{"compound": "HfO₂(1̄11) in its monoclinic phase, terminated by 2.3 terminal and 2.3 bridging OH per square nanometre, with OH then replaced by F at a density of 3.1 per square nanometre", "system": "recoil ejection of HfF2 from the surface, collective outward surface-normal recoil of 17.37 eV on HfF₂ with its co-shared ligands, 5 Hf-O and 1 F-Hf substrate bonds, Hf 1.85 Å below the highest atom, 1.31 nm² cell, 0 K, one trajectory", "method": "r2SCAN molecular dynamics", "remark": "may be off, as the trajectory didn't conserve energy well", "angle of its flight from the normal (as the HfF2O comes clear) [degrees]": 48, "kinetic energy of its lateral motion (as the HfF2O comes clear) [eV]": 0.88, "kinetic energy of its rotation and vibration (as the HfF2O comes clear) [eV]": 0.72, "kinetic energy of the slab (as the HfF2O comes clear) [eV]": 3.09, "largest displacement in the slab (as the HfF2O comes clear) [Å]": 0.62}
{"compound": "a-InGaZnO (In:Ga:Zn = 4:1:1)", "system": "Ga atom (bonded to 4 O; to 5 O without the defect; 2.64 Å from the defect) at interstitial H (charge +1; as a hydroxyl; nearest metals Ga at 2.3 Å, Ga at 2.6 Å, In at 2.7 Å, Zn at 3.2 Å and In at 3.2 Å)", "method": "HSE06 on r2SCAN geometries", "remark": "such values missed their lab check; a learned potential made the glass", "quadrupole coupling C_Q of ⁷¹Ga [MHz]": 17.7}
{"compound": "β-gallium(III) oxide", "system": "Li_Ga–V_O center, charge +1, spin 1/2, on the Ga site with 4 O at a mean 1.84 Å and the O site with 3 Ga at a mean 1.91 Å, about C1 symmetry, nucleus: Li with 3 O at 1.76 to 1.87 Å, part of the defect, 1.87 Å from the atom with the most spin", "method": "DD-PBE0 on HSE06 geometries", "isotropic ⁷Li hyperfine coupling a [MHz]": -4.02, "axial ⁷Li hyperfine coupling b (A∥ = a + 2b) [MHz]": 3.25, "quadrupole coupling eQVzz/h of ⁷Li [MHz]": -0.42, "net spin on the atom (in its Voronoi cell) [electrons]": -0.003}
{"compound": "monoclinic zirconium dioxide", "space_group": "P2₁/c", "system": "Cl_O–Sr_Zr center, charge -2, spin 1/2, on the O site with 3 Zr at a mean 2.09 Å, about C1 symmetry, nucleus: Zr with 6 O at 2.03 to 2.30 Å and 1 Cl at 2.49 Å, with the most spin", "method": "DD-PBE0 on HSE06 geometries", "remark": "hardly checked against measurements for such a metal; much of the isotropic part may be the PAW potential's error; the isotropic part is numerically unsure by about 3 MHz; the orbital term is left out, and may be large; the isotropic part lacks core polarization", "isotropic ⁹¹Zr hyperfine coupling a [MHz]": 61.9}
{"compound": "bare Al(111) substrate", "system": "ordered monolayer of the thiol C12H23F3S (R-SH → RS* + ½ H2, R = 12,12,12-trifluorododecyl), 4.15 molecules per square nanometre, with 2 in the computational cell", "method": "optB88-vdW on rev-vdW-DF2 geometries", "remark": "not checked against measurements; a thicker slab binds a little more weakly", "reaction energy per molecule (from the uncoated surface and the gas, negative if favourable) [eV]": -2.64}
{"compound": "oxidation of the Ga–N bond in the GaN cluster model GaCl₂(H₂O)-NH₂ by Br₂ in aqueous solution", "system": "1 M etchant, +3 explicit H2O, multi-step oxidation", "method": "ωB97M-V/SMD//B3LYP-D4", "remark": "this method missed its lab check; a lower path may exist; rough, as its top isn't a saddle; the metal has fewer neighbors than in many solids, so may react far more easily than its film; the metal may hold too few waters; ωB97M-V's barriers on metals are below measured ones", "Gibbs energy barrier at 25 °C (largest rise from the reactants or any minimum reached first) [kJ/mol]": 87.2, "log10 of the Eyring rate per bond in s⁻¹ (25 °C, 1 mol/L of etchant)": -2.5}
{"compound": "aqueous conversion of [Co(C2H4NO2)(OH)(H2O)3]⁺ (octahedral, singlet, ligand bound by 1 amine N and 1 carboxyl O) to [Co(C2H4NO2)(OH)(H2O)3]⁺ (octahedral, quintet, ligand bound by 1 amine N and 1 carboxyl O)", "system": "ligand, in any protonation state: glycinate", "method": "ωB97M-V/SMD//B3LYP-D4 with no outer waters", "remark": "not checked against measurements", "standard Gibbs energy change at 25 °C [kJ/mol]": 37.8}
{"compound": "a free-standing (101) film of 6 cation layers cut from tetragonal (P42/nmc) Hf0.5Zr0.5O2", "system": "indexed on a 3.6 × 3.6 × 5.2 Å cell, Hf and Zr in alternate planes, bare, doped with 2 Sc for Hf and 1 O vacancy per 45 Å² cell, dopants in the outermost cation layer", "method": "LDA on r2SCAN+rVV10 geometries", "remark": "the same calculation in r2SCAN+rVV10 missed its lab check; the doped film is only metastable; the doped film is only metastable with the dopants in the middle; includes a rearrangement of a face with the dopants in the middle", "segregation energy from the film's middle (negative if favorable) [eV per Sc]": -0.493}